First-principles data

| Formula | Space group | System | Method | Remark | Electron effective mass m* [m_0] |
|---|---|---|---|---|---|
| AlGa2PAs2 | I-4m2, tetragonal | - | PBEsol+D3(BJ) | doubtful | 0.32 |
| Zr3Se2S4 | P-1, triclinic | - | r2SCAN+D3(BJ) | doubtful | 0.60 |
| SnSi3O8 | Pmmm | +1% biaxial strain in the (001) plane | DFT-PBEsol | - | 0.33 |
| cubic perovskite strontium stannate | - | - | DFT-PBEsol | - | 0.20 |
| WGePbO6 | P2, monoclinic | keeping the ZrGePbO6 lattice | DFT-PBEsol | doubtful | 1.70 |
| GaYN2 | P3m1, trigonal | - | PBE+D2 | - | 0.14 |
| Sn3Ni3Ti2Hf | Imm2, orthorhombic | +0.8% [001] uniaxial strain | DFT-PBE | doubtful | 0.70 |
| cubic perovskite cesium lead triiodide | - | - | PBE+D3 | - | 0.14 |